Ru2NiPdP2 [P-4m2]; HSE06 hybrid DFT (remark: doubtful); DOS within ~0.4 eV of EF 0.391 states/eV per atom
InSbSe2 [P4/mmm]; DFT-LDA; atomic volume 25.5 A^3/atom
Sr6Te2S3Se [C2]; HSE06 hybrid DFT; calculated lowest direct bandgap 3.216 eV
Zn3Mg3S2Se4 [Cm]; DFT (PBEsol); hole effective mass (harmonic mean over directions) 0.466 m₀; GH 20.84 GPa; Young's modulus (Voigt–Reuss–Hill average) 55.91 GPa; Hill-averaged Poisson ratio 0.341; longitudinal wave velocity of the polycrystalline aggregate 4.713 km/s
BaTa2O6 (barium metatantalate) [Pbam]; r²SCAN+rVV10; calculated band gap 3.45 eV; vs experiment: BaTa2O6 (orthorhombic): band gap = 4.1 eV
PbGa2HgCl4 [C2/m]; r2SCAN meta-GGA; atomic volume 28.1 A^3/atom
Bi2ScO4Br [P4/mmm]; LAK; hole effective mass (harmonic mean over directions) 0.844 m₀
GaSnO3 [P-31m]; PET-OMat-S (machine-learned potential); B0 95 GPa
Ba2P [Fm-3m]; r2SCAN meta-GGA; DOS within ~0.2 eV of EF 0.613 states/eV per atom; average vF 3.972 10⁵ m/s; Drude ħω_p (rms average over x, y and z) 2.699 eV; ρ0λ averaged over transport directions 30.35 10⁻¹⁶ Ω m²
CdMgSi2P4 [I-4], -1.2% (001) biaxial strain; DFT-LDA; calculated lowest direct bandgap 1.441 eV
Al3AgY4 [I4/mmm]; DFT-LDA; ΔEf -0.42 eV atom⁻¹
MgPd2Zn3 [P6/mmm]; HSE06 hybrid DFT (remark: without LO-TO splitting); ω_max(Γ) 278 cm^-1